Calculated properties

1. TiNiZn4Cd2 (space group P4/mmm), on the lattice of MnNiZn4Cd2: PBEsol density of states within about 0.2 eV of the Fermi energy 0.380 states/eV per atom
2. trigonal BaMgAg$_{2}$Nb$_{2}$O$_{8}$ (space group P$\bar{3}$): MACE-MPA-0 (machine-learned potential) stiffness matrix element C44 21.17 GPa, Hill-averaged Poisson ratio 0.361, speed of sound (longitudinal, polycrystalline) 4.473 km/s, shear sound speed (polycrystalline) 2.085 km/s, elastic Debye temperature θ$_{D}$ 281.4 K
3. tetragonal ZrNbGe (space group I4/mmm): BEEF-vdW (remark: doubtful: it includes the strain energy of another functional's geometry) E$_{f}$ -0.68 eV/atom
4. Nb2Sn3Ge (space group Fdd2): r2SCAN E$_{f}$ -0.09 eV/atom